Task: estimate the r2SCAN+rVV10 result for the (010) surface of CsDyCdTe3 [Cmcm] (ending in half a plane of Cs over 2 Te).
Answer: perpendicular relaxation of the outermost cesium atoms away from the slab's central plane -0.34 Å

Q: What does r2SCAN+rVV10 give for an orthorhombic AgC2N3(010) slab [No. 62] (AgC2N3-terminated, with AgC2N3 beneath)?
A: The perpendicular relaxation of the outermost silver atoms away from the slab's central plane is -0.11 Å and the perpendicular relaxation of the outermost carbon atoms away from the slab's central plane is -0.05 Å.

Task: estimate the r2SCAN+U result for a tetragonal Fe2Ba3O6(103) slab [No. 139] (Ba-terminated, with O beneath).
Answer: perpendicular relaxation of the outermost barium atoms away from the slab's central plane -0.28 Å

Q: What does r2SCAN+rVV10 give for an orthorhombic SnAu2SrS4(010) slab [No. 23] (AuS2-terminated, with SrSn beneath)?
A: The perpendicular relaxation of the outermost sulfur atoms away from the slab's central plane is -0.01 Å and the perpendicular relaxation of the outermost gold atoms away from the slab's central plane is 0.02 Å.